Computed values

r²SCAN+U predicts that WHfO4 in Pmc2_1 (remark: the magnetic order is undecided) has a magnetic moment of 0.33 μB/atom.
r²SCAN+rVV10 predicts that iron(III) telluride in C2/m has a magnetic moment of 0.00 μB/atom.
r2SCAN meta-GGA predicts that Cs3SiH3I2 in P3m1 has a magnetic moment of 0.00 μB/atom.
r2SCAN meta-GGA predicts that HfGaScO5 in P2/m has a magnetic moment of 0.00 μB/atom.
r2SCAN meta-GGA predicts that GaIr4Fe3 in P4/mmm has a magnetic moment of 0.61 μB/atom.
r2SCAN meta-GGA predicts that BaWF8 in P21/c has a magnetic moment of 0.00 μB/atom.
r²SCAN+rVV10 predicts that Co2PdTa4Se12 in C2/m has a magnetic moment of 0.00 μB/atom.
r2SCAN meta-GGA predicts that Co3Si5 in P-3m1 has a magnetic moment of 0.00 μB/atom.